Calculated properties

rhombohedral Ba2Pd6SiB (space group R-3m, no. 166) / r²SCAN / shear modulus μ 18.0 GPa / Young's modulus 51.0 GPa / lateral contraction ratio ν 0.42 / theoretical density 8.28 g/cm3 / B 102 GPa / universal anisotropy factor A_U 0.77
SrHfWO6 (space group P-31c) / r²SCAN / shear modulus μ 45.4 GPa / Young's modulus 118 GPa / lateral contraction ratio ν 0.30 / theoretical density 6.93 g/cm3 / B 85.7 GPa / universal anisotropy factor A_U 1.4
cubic TiFe4Al (space group F-43m, no. 216) / r²SCAN / shear modulus μ 91.6 GPa / Young's modulus 230 GPa / lateral contraction ratio ν 0.25 / theoretical density 6.47 g/cm3 / B 155 GPa / universal anisotropy factor A_U 0.16
tetragonal Y2IrAu3Al4 (space group P-4m2, no. 115) / r²SCAN / shear modulus μ 39.2 GPa / Young's modulus 106 GPa / lateral contraction ratio ν 0.35 / theoretical density 9.39 g/cm3 / B 116 GPa / universal anisotropy factor A_U 0.68
cubic Cr4GeTe8 (space group F-43m, no. 216) / r2SCAN+rVV10 / shear modulus μ 16.4 GPa / Young's modulus 43.4 GPa / lateral contraction ratio ν 0.32 / theoretical density 6.01 g/cm3 / B 41.3 GPa / universal anisotropy factor A_U 0.10
hexagonal DyAgGe (space group P-62m, no. 189) / r²SCAN / shear modulus μ 57.3 GPa / Young's modulus 143 GPa / lateral contraction ratio ν 0.24 / theoretical density 9.27 g/cm3 / B 92.9 GPa / universal anisotropy factor A_U 0.09
BiPd6O8 (space group Fm-3m) / r²SCAN / shear modulus μ 40.8 GPa / Young's modulus 113 GPa / lateral contraction ratio ν 0.38 / theoretical density 7.23 g/cm3 / B 155 GPa / universal anisotropy factor A_U 0.08
tetragonal La2RhIr3Sn4 (space group P-4m2, no. 115) / r²SCAN / shear modulus μ 35.9 GPa / Young's modulus 98.9 GPa / lateral contraction ratio ν 0.38 / theoretical density 10.8 g/cm3 / B 132 GPa / universal anisotropy factor A_U 0.04
monoclinic C10H11MnO3 (space group P21/m, no. 11) / r2SCAN+rVV10 / shear modulus μ 6.5 GPa / Young's modulus 16.6 GPa / lateral contraction ratio ν 0.27 / theoretical density 1.65 g/cm3 / B 12.0 GPa / universal anisotropy factor A_U 0.88
C12H14N4S2 (space group P-1) / r2SCAN+rVV10 / shear modulus μ 5.4 GPa / Young's modulus 14.1 GPa / lateral contraction ratio ν 0.30 / theoretical density 1.46 g/cm3 / B 10.9 GPa / universal anisotropy factor A_U 3.8
tetragonal PdPt6Al (space group P4/mmm, no. 123) / r²SCAN / shear modulus μ 71.3 GPa / Young's modulus 195 GPa / lateral contraction ratio ν 0.37 / theoretical density 18.1 g/cm3 / B 248 GPa / universal anisotropy factor A_U 0.53
Li5NI2 (space group Immm) / r²SCAN / shear modulus μ 14.5 GPa / Young's modulus 36.3 GPa / lateral contraction ratio ν 0.25 / theoretical density 3.08 g/cm3 / B 24.0 GPa / universal anisotropy factor A_U 0.96
triclinic C10H4N2S2 (space group P-1, no. 2) / r2SCAN+rVV10 / shear modulus μ 5.4 GPa / Young's modulus 14.4 GPa / lateral contraction ratio ν 0.34 / theoretical density 1.64 g/cm3 / B 12.8 GPa / universal anisotropy factor A_U 7.9
monoclinic BaCuCoF6 (space group C2, no. 5) / r2SCAN+U / shear modulus μ 16.7 GPa / Young's modulus 46.1 GPa / lateral contraction ratio ν 0.38 / theoretical density 4.43 g/cm3 / B 61.5 GPa / universal anisotropy factor A_U 4.2
mertieite-II (Pd8Sb3) / r²SCAN / shear modulus μ 35.1 GPa / Young's modulus 97.6 GPa / lateral contraction ratio ν 0.39 / theoretical density 11 g/cm3 / B 146 GPa / universal anisotropy factor A_U 0.33
MgCo2Sn4 (space group R-3m) / r²SCAN / shear modulus μ 44.3 GPa / Young's modulus 113 GPa / lateral contraction ratio ν 0.27 / theoretical density 7.25 g/cm3 / B 83.1 GPa / universal anisotropy factor A_U 0.22